DFT results

rhombohedral Cs3Au3SbAs (R3m) / r²SCAN / atomic volume: 35.9 Å^3/atom
cubic ytterbium(II) fluoride (Fm-3m), NM calculation / PBE0 / formation enthalpy: -3.93 eV/atom; vs expt.: YbF2 (Fm-3m): formation enthalpy = -1184 kJ/mol (298 K)
orthorhombic Cu2Si2PN5 (Cmc21) / r²SCAN / atomic volume: 9.9 Å^3/atom
orthorhombic RaMn3O6 (Cmcm) / r²SCAN / ρ: 5.68 g/cc / decomposition energy (negative if stable): 35 meV/atom / cohesive energy: 5.11 eV/atom
hexagonal YPd2Ga3 (P6/mmm) / r²SCAN / total magnetic moment per atom: 0.00 μB/atom
dwornikite (NiSO4·H2O) / r2SCAN+rVV10 / formation enthalpy: -1.37 eV/atom
tetragonal rubidium tetrachloromanganate(II) (I4/mmm) / r²SCAN / largest local moment: 4.41 μB / net magnetization: 0.00 T / FM stabilisation energy against the most favourable competing order: -49 meV per magnetic atom; vs expt.: ordered moment = 4.4 μB (tetragonal, for Mn, 4.2 K)
monoclinic Fe3NiAs4 (P21/m) / r²SCAN / total magnetic moment per atom: 0.53 μB/atom